Calculated properties

a shorted capacitor of polar (Pca21) Hf0.5Zr0.5O2 (001) between O-ended RuO2(100) electrodes, 8 cation planes thick, ordered alloy, rutile RuO2 strained to fit the film, abrupt single-domain model, polarization counted from cubic fluorite, with 1/2 O added and 1/2 H added for each outermost cation at its top interface, polarized away from the top interface
functional: RPBE on r2SCAN+rVV10 geometries
remark: not checked against measurements; an energy is sensitive to spin; the film became distorted at an interface; the reference film became distorted at an interface; includes any change in the interface's reconstruction
energy change from the stoichiometric interface relative to O2 and H2 at 0 K, uncorrected: -0.13 eV per OH added

metal-ferroelectric-metal stack of (111)-oriented Pca2_1 Hf0.5Zr0.5O2 and Rh(111) electrodes at zero bias, 6 cation planes thick, ordered alloy, fcc Rh strained to fit the film, abrupt single-domain model, polarization counted from cubic fluorite, with 1/2 O added and 1/2 H added for each outermost cation at its top interface, polarized away from the top interface
functional: LDA on r2SCAN+rVV10 geometries
remark: not checked against measurements; includes any change in the interface's reconstruction
energy change from the stoichiometric interface relative to O2 and H2 at 0 K, uncorrected: -2.82 eV per OH added

ferroelectric o-phase (Pca21) ZrO2 (001) layer between two grounded W (110) contacts, 8 cation planes thick, bcc W strained to fit the film, abrupt single-domain model, polarization counted from cubic fluorite, with 1/2 O added and 1/2 H added for each outermost cation at its top interface, polarized away from the top interface
functional: r2SCAN+rVV10
remark: not checked against measurements; includes any change in the interface's reconstruction
energy change from the stoichiometric interface relative to O2 and H2 at 0 K, uncorrected: -4.66 eV per OH added

a shorted capacitor of polar (Pca21) Hf0.5Zr0.5O2 (111) between Pt(111) electrodes, 6 cation planes thick, ordered alloy, fcc Pt strained to fit the film, abrupt single-domain model, polarization counted from cubic fluorite, with 1/2 O added and 1/2 H added for each outermost cation at its top interface, polarized away from the top interface
functional: RPBE on r2SCAN+rVV10 geometries
remark: not checked against measurements; an electrode reconstructed; an electrode reconstructed in the reference capacitor; includes any change in the interface's reconstruction
energy change from the stoichiometric interface relative to O2 and H2 at 0 K, uncorrected: -1.41 eV per OH added